crystal; space group; theory; result
MnCo₅; Cmmm, #65; DFT (r2SCAN); "N_3d(EF) of Mn in states/(eV·Mn atom) 0.32; N_3d(EF) of Co in states/(eV·Co atom) 0.75"
Y2ZrZn; P4/mmm; DFT (r2SCAN); "N_4d(EF) of Y in states/(eV·Y atom) 0.61; N_4d(EF) of Zr in states/(eV·Zr atom) 0.67; N_3d(EF) of Zn in states/(eV·Zn atom) 0.009"